When YTiSe [P4/nmm] is calculated with LDA, the magnetization M is 0.12 Bohr magnetons per atom. When PbSnTe2 [#160] (uniaxially strained by -1.2% along [1-100]) is calculated with optB88-vdW, the atomic volume is 34.9 Å³ per atom. We ran PBEsol on ordered AlAs0.5Sb0.5 [#160] (uniaxially strained by -0.5% along [11-20]) (remark: without LO-TO splitting) and found that its highest-frequency Γ mode without LO–TO splitting is 356 1/cm. When Ti2Ru3Al [P4/mmm] is calculated with MS2, the D(E) averaged from about 0.2 eV below to about 0.2 eV above EF is 0.396 states/eV per atom. We ran AM05 on Ti2TaVC2 [#8] and found that its D(E) averaged from about 0.2 eV below to about 0.2 eV above EF is 0.740 states/eV per atom. When LiRuF6 [#148] is calculated with LDA, the maximum atom-resolved spin moment is 2.049 μB. When Mg4BiAsN6 [#8] (fixed Mg4BiSbN6 cell) is calculated with r2SCAN, the nearest-neighbor distance averaged over all atoms is 1.980 angstrom and the average nearest-neighbor distance at the 4-coordinate As site is 1.839 angstrom. When Ti2Rh3Au [#10] is calculated with r2SCAN, the unit-cell parameter a is 3.762 angstrom, the unit-cell parameter b is 3.833 angstrom, the c-axis length is 6.421 angstrom, the calculated density is 11.28 g/cm3, the nearest-neighbor distance averaged over all atoms is 2.687 angstrom and the mean separation ⟨d⟩ between rhodium and its 12 closest neighbors is 2.757 angstrom.